Task: estimate the LAK on r2SCAN geometries result for the nearest metal to an H on metal at an O vacancy holding one H (charge +1) in amorphous 2:1:1 indium-gallium-zinc oxide (remark: such values missed their lab check; a learned potential made the glass; some sites include a lasting rearrangement of the glass).
Answer: size of the quadrupole coupling C_Q of ⁶⁷Zn (mean over 7 sites where that is Zn) 21.6 MHz, size of the quadrupole coupling C_Q of ⁶⁷Zn (lowest of 7 sites where that is Zn) 15.8 MHz, size of the quadrupole coupling C_Q of ⁶⁷Zn (highest of 7 sites where that is Zn) 32.4 MHz, scatter (1σ) of the size of the quadrupole coupling C_Q of ⁶⁷Zn (over 7 sites where that is Zn) 5.3 MHz, size of the quadrupole coupling C_Q of ⁶⁷Zn (mean over the 4 sites where it's bonded to 3 O and 1 H) 18.4 MHz and size of the quadrupole coupling C_Q of ⁶⁷Zn (mean over the 3 sites where it's bonded to 4 O and 1 H) 25.7 MHz